DFT results

Formula & System & Functional & Remark & Transition level above valence band of Si (+1/0) [eV] & Transition level above valence band of Si (0/-1) [eV] \\
\hline
H interstitial near the HfO$_{2}$–Si(001) interface & 0.2 Å into the Si from interface 1, the upper (001) face of Si against HfO2, bonded to 1 O at charge +1, bonded to 2 Hf at charge -1 & TASK & one site in one model; one charge is only metastable; its rebonding leaves an atom further out short of a bond; its depth differs with its charge; the same calculation in HSE06 missed its lab check & 2.41 & -0.08 \\